K$_{2}$Ga$_{4}$O$_{7}$ in P$\bar{3}$1m, No. 162
functional: r2SCAN+rVV10
density: 5.07 g/cm³
energy above competing phases: -22 meV/atom
cohesive energy: 4.71 eV/atom